Task: estimate the RPBE//r2SCAN+rVV10 result for the reaction 1/2 O2(g) → O(surface) on O adsorbed on clean Al(100), coverage 3.1 nm⁻² (in-plane supercell area: 1.27 nm2) (remark: r2SCAN+rVV10 missed its lab check; a rebuilt layer, which a real surface needn't reach).
Answer: avg. reaction energy, zero to current coverage -4.04 eV and avg. reaction energy, initial coverage 0.8 nm⁻², final coverage as stated -4.16 eV

Task: estimate the RPBE//r2SCAN+rVV10 result for the reaction Cl(surface) + 1/2 F2(g) → F(surface) + 1/2 Cl2(g) on Cl-terminated Si(111) surface, one Cl atop each top Si atom, after F substitution of 0.9 Cl nm⁻² (in-plane supercell area: 1.15 nm2) (remark: r2SCAN+rVV10 missed its lab check on metals).
Answer: avg. reaction energy, zero to current coverage -2.13 eV

Q: What does RPBE//r2SCAN+rVV10 give for the reaction Br(g) → Br(surface) on Br adsorbed on clean Cu(100), coverage 15.8 nm⁻² (in-plane supercell area: 1.01 nm2) (remark: r2SCAN+rVV10 missed its lab check; a rebuilt layer, which a real surface needn't reach)?
A: The avg. reaction energy, zero to current coverage is -1.90 eV.

Q: What does (RPA+rSE)@PBEsol//r2SCAN+rVV10 give for the reaction HF(g) → HF(surface, split or whole) on initially bare Si0.5Ge0.5(100), with buckled dimers (p(2×2)), after adsorbing 1.6 HF per nm² (in-plane supercell area: 1.23 nm2) (remark: r2SCAN+rVV10 missed its lab check on metals; one random arrangement of the alloy)?
A: The avg. reaction energy, zero to current coverage is -2.77 eV.

Q: What does RPBE//r2SCAN+rVV10 give for the reaction O(surface) + H2S(g) → S(surface) + H2O(g) on rearranged form of bare monoclinic HfO2(001), after replacing 5.7 O per nm² by S (in-plane supercell area: 1.05 nm2) (remark: not checked against measurements; a rebuilt layer, which a real surface needn't reach)?
A: The avg. reaction energy, zero to current coverage is 0.11 eV and the avg. reaction energy, initial coverage 2.8 nm⁻², final coverage as stated is 0.31 eV.

Task: estimate the HSE06//r2SCAN+rVV10 result for the reaction N(surface) + 3/2 F2(g) → 3 F(surface) + 1/2 N2(g) on rearranged form of amorphous Si3N4 with F and NH, after replacing 2.6 N per nm² by 3 F each (in-plane supercell area: 1.16 nm2) (remark: not checked against measurements; a rebuilt layer, which a real surface needn't reach; its edge-sharing tetrahedra may be unusually reactive; one patch of a glass that a learned potential made).
Answer: avg. reaction energy, zero to current coverage -11.43 eV

Q: What does RPBE//r2SCAN+rVV10 give for the reaction O(g) → O(surface) on O adsorbed on clean Pt(111), coverage 11.2 nm⁻² (in-plane supercell area: 0.80 nm2) (remark: r2SCAN+rVV10 missed its lab check; a rebuilt layer, which a real surface needn't reach; r2SCAN+rVV10's magnetism here may be an artefact)?
A: The avg. reaction energy, zero to current coverage is -3.37 eV.

Q: What does RPBE//r2SCAN+rVV10 give for the reaction HF(g) → HF(surface, split or whole) on initially bare rutile TiO₂(110) surface at HF coverage of 0.9 nm⁻² (in-plane supercell area: 1.15 nm2) (remark: not checked against measurements; sensitive to the slab's thickness)?
A: The avg. reaction energy, zero to current coverage is -1.02 eV.